Simulation summary

crystal, symmetry, functional, remark, total magnetic moment per atom [μB per atom]
Zn5O4F2, Pnnm, DFT (r2SCAN), -, 0.00
hexagonal Ti2Nb3Ga3, "P6_3/mcm, No. 193", DFT (r2SCAN), -, 0.00
monoclinic LiB28N28, "P2/m, No. 10", r2SCAN+rVV10, the magnetic order is undecided, 0.02
cubic Ba4Ir3Si20, "Pm-3n, No. 223", DFT (r2SCAN), -, 0.00